First-principles data

r2SCAN meta-GGA gives elemental bismuth in Pnma, no. 62 (initial space group P21/m) a relative total energy (Pnma phase taken as zero) of 0.00 meV per atom. DFT-LDA gives carbon dioxide in P4₂/mnm, no. 136 (remark: doubtful: it includes the strain energy of another functional's geometry) a relative total energy (Pnma phase taken as zero) of -6.68 meV per atom. r2SCAN meta-GGA predicts that ZrAuSn in P63/mmc has a relative total energy (Pnma phase taken as zero) of 24.73 meV per atom. vdW-DF3-opt2 gives oxygen difluoride in P4₂/mnm, no. 136 a relative total energy (Pnma phase taken as zero) of 483.7 meV per atom. RPA@PBEsol predicts that vanadium(II) sulfide in Fm3̄m, no. 225 (remark: not the ground state; doubtful: it includes the strain energy of another functional's geometry) has a relative total energy (Pnma phase taken as zero) of 305.1 meV per atom. revTPSS gives cubic CaTiO3 in Pm-3m (remark: doubtful: it includes the strain energy of another functional's geometry) a relative total energy (Pnma phase taken as zero) of 60.47 meV per atom. r2SCAN meta-GGA gives LuFeSi in P6̄2m, no. 189 (remark: doubtful: the cells may be in different spin or electronic states, so their differences needn't come from the stated change) a relative total energy (Pnma phase taken as zero) of -88.11 meV per atom.